- Ta4VMn5 (P4/mmm, #123): PET-OMat-S (machine-learned potential) bulk modulus B 226 GPa